With WC, we obtain for La3SnO (space group Pm-3m) (+1.6% biaxial strain in the (001) plane) a D(E) averaged from about 0.2 eV below to about 0.2 eV above E$_{F}$ of 1.058 states/eV per atom.